{"formula": "IrSi", "sg": "Pnma", "case": "(100) surface, MnP-type structure, axes b < a < c, 16.6 Å slab, relaxed in the 1×1 cell, cut between atomic planes 0.76 Å apart, with Si outermost on both sides, for the Ir atom 0.82 Å below the outermost atom", "xc": "r²SCAN", "atomic displacement along the outward surface normal from the bulk-truncated position [Å]": -0.02, "in-plane shift Δr∥ from the bulk lattice site [Å]": 0.11, "Bader effective charge Q [e]": -1.33, "shortest iridium-silicon distance [Å]": 2.354}
{"formula": "Ge(100)-2×1 saturated with one SH and one H per dimer (SH groups aligned on one side of the row)", "case": "band of the Ge-H stretch of GeH bonded to three Ge (one mode per cell) at the reacting site after the step S-H* + MoO2Cl2 → S-MoO2Cl* + HCl, in-plane cell area of 1.3 nm²", "xc": "GGA-PBEsol", "remark": "not checked against measurements; the product may have lower forms; rough, from few k-points", "IIR per cell (in-plane, x + y) [km/mol]": 86}